With LAK on r²SCAN geometries, we obtain for an H on metal at an O vacancy holding two H (charge +2) in amorphous Ga-Zn oxide (Ga:Zn = 1:2) (remark: such values missed their lab check, which had only other elements; a learned potential made the glass; some sites include a lasting rearrangement of the glass) an average absolute value of C_Q(²H) across 7 sites of 0.061 MHz, a magnitude of the ²H NQCC C_Q, lowest of 7 sites of 0.031 MHz, a magnitude of the ²H NQCC C_Q, highest of 7 sites of 0.085 MHz and a standard deviation (1σ) of the magnitude of the ²H quadrupolar coupling constant C_Q over 7 sites of 0.018 MHz.